Crystal & Space group & System & Functional & Remark & Isotropic component of the aluminum-27 hyperfine interaction [MHz] & Axial part b of the aluminum-27 hyperfine interaction (A∥ = A$_{iso}$ + 2b) [MHz] \\
\hline
α-Al$_2$O$_3$ & R$\bar{3}$c, No. 167 & Sb$_{Al}$ center, charge +1, spin 1/2, about C3 symmetry, nucleus: Al with 6 O at 1.83 to 2.00 Å, 3.47 Å from the atom with the most spin, mean of 3 alike & PBEsol on HSE06 geometries & this charge is never the stable one; the isotropic part lacks core polarization & -1.21 & 0.49 \\
wurtzite AlN & P63mc & vacancy of Al next to a vacancy of N, charge +1, spin 1/2, about C1 symmetry, nucleus: Al with 4 N at 1.87 to 1.90 Å, 1.87 Å from the atom with the most spin & DFT-HSE06 & the isotropic part lacks core polarization & -28.3 & 0.97 \\